First-principles data

Zr3SnP (zirconium tin phosphide) (Cmcm) / DFT-r2SCAN / 3p-projected electron count per P site in the occupied bands 3.6 / occupied P 3p band center relative to the Fermi level -4.06 eV
BaCu2GaSe4 (I-42m) / DFT-r2SCAN / Ga–Se nearest-neighbor distance 2.41 Å / Cu–Se nearest-neighbor distance 2.52 Å / Ba–Se nearest-neighbor distance 3.21 Å